First-principles data

Calculations on Sc6Cr2InS3 in C2/m with r²SCAN+rVV10 (remark: not the ground state) yield an electronic DOS in a window of about ±0.4 eV centered on the Fermi energy of 0.586 states/eV per atom, a spin polarization around the Fermi energy of -1.94 % and a maximum site-projected spin moment of 4.122 μB.

Calculations on BaCuCrAs2 in I-4m2 with HSE06 hybrid DFT yield an electronic DOS in a window of about ±0.4 eV centered on the Fermi energy of 0.279 states/eV per atom, a spin polarization around the Fermi energy of 90.51 % and a maximum site-projected spin moment of 3.482 μB.